DFT results

BaBr₂Cl₄ in I422, no. 97 was studied in r2SCAN meta-GGA, where its static dielectric constant equals 19.7.